DFT results

According to r²SCAN, I trapped at a vacancy of Al in NiAl [Pm-3m] (I next to 8 Ni and 6 Al) has a minimum I-Ni distance of 2.59 Å, a minimum I-Al distance of 2.96 Å and an off-center displacement of I from the vacancy at the nearest ideal Al site of 0.00 Å.